First-principles data

HSE06 with spin–orbit coupling predicts that hole-type charge carriers in ZrGeTe [P4/nmm] has a thermoelectric power (TEP) at 900 K with doping of 1e+18 per cubic centimetre of 2 μV/K, a thermoelectric power (TEP) at 900 K with doping of 1e+19 per cubic centimetre of 2 μV/K and a thermoelectric power (TEP) at 900 K with doping of 1e+20 per cubic centimetre of 2 μV/K.